hybrid DFT (HSE06) gives Pb2CuAuO4 (space group P4/mmm) (on the lattice of Ba2CuAuO4) (remark: without LO-TO splitting) a top zone-centre optical mode of 545 cm-1.